First-principles data

wurtzite ZnO, Pd_{Zn} defect, charge 0, spin 1, about Cs symmetry, nucleus: Pd with 4 O at 2.12 to 2.14 Å, part of the defect and with the most spin by HSE (remark: transition-metal guests' couplings missed their lab check; the orbital term is left out, and may be large) -> smallest-magnitude principal value of the ¹⁰⁵Pd hyperfine tensor 71.0 MHz, ¹⁰⁵Pd principal hyperfine constant A2 (middle in magnitude) 91.0 MHz, ¹⁰⁵Pd principal hyperfine coupling of largest magnitude 94.0 MHz, core-polarisation contribution to A_iso(Pd-105) 22.9 MHz